Simulation summary

Crystal	Symmetry	Theory	Magnetization M [μ_B/atom]
magnesium titanium oxide Mg2Ti3O8	P1, No. 1	PBE0	0.00
LiMg5B10C2	Amm2	r2SCAN	0.00
AlC2P	I-42d, No. 122	r2SCAN	0.00
indium tin telluride In2SnTe3	Immm, No. 71	r2SCAN+rVV10	0.00
KSrIrWO6	F-43m	PBEsol	0.00
palladium hydride Pd4H3	Cmmm, No. 65	PBEsol	0.00
orthorhombic TaLaO4	-	r2SCAN	0.00
InSb2Te4	R-3m	optB86b-vdW	0.00
AlGa3GeTe4	P1, No. 1	r2SCANh	0.00
copper beryllium cobalt oxide CuBe2CoO4	P-3m1, No. 164	r2SCAN+U	0.00
Bi3Ir4Sb2S3	R3, No. 146	r2SCAN+rVV10	0.00
InKSiTe4	I222, No. 23	r2SCAN	0.00
Al2ZnGeN4	I-4, No. 82	HSE06	0.00
lead hafnium titanium oxide Pb2HfTiO6	R3m, No. 160	HSE06	0.00
SrBe3O4	P-62c	r2SCAN	0.00
InMg2SbTe2	P63mc, No. 186	r2SCAN+rVV10	0.00
copper scandium oxide CuScO2	P2/c, No. 13	HSE06	0.00
Ni2SeO3Cl2	Pnma, No. 62	r2SCAN+U	0.00
lithium gallium germanide LiGa2Ge2	I-42d, No. 122	r2SCAN	0.00
hafnium titanium tin oxide Hf4TiSn3O16	Immm, No. 71	r2SCAN	0.00
strontium tin sulfide Sr3Sn4S5	R-3m, No. 166	r2SCAN+rVV10	0.00
LiSH	P4/nmm, No. 129	vdW-DF-cx	0.00
Lu2Cu6ScIn3O12	P-31m	r2SCANh	0.00
K-Ca-Ag compound KCaAg10	P6/mmm, No. 191	r2SCAN	0.00